First-principles data

| crystal | symmetry | functional | result | lab value |
|---|---|---|---|---|
| AgPdZr2F11 | C2/m, no. 12 | r2SCAN meta-GGA | calculated density 4.32 g/cm^3; energy above the lowest-energy combination of other phases 22 meV atom⁻¹; crystal binding energy relative to isolated atoms 4.99 eV per atom | - |
| Al4GeS4 | F-43m, no. 216 | r2SCAN meta-GGA | calculated density 2.05 g/cm^3; energy above the lowest-energy combination of other phases 79 meV atom⁻¹; crystal binding energy relative to isolated atoms 4.23 eV per atom | - |
| iron diselenide | Pa-3, no. 205 | r2SCAN meta-GGA | calculated density 7.39 g/cm^3; energy above the lowest-energy combination of other phases 52 meV atom⁻¹; crystal binding energy relative to isolated atoms 3.51 eV per atom | density = 7.34 g/cm³ (dzharkenite, pyrite type, from X-ray cell) |
| LaNiGa | P21/c, no. 14 | r2SCAN meta-GGA | calculated density 7.13 g/cm^3; energy above the lowest-energy combination of other phases -46 meV atom⁻¹; crystal binding energy relative to isolated atoms 4.42 eV per atom; electronic density of states at the Fermi level N(E_F) 0.46 per eV per atom | - |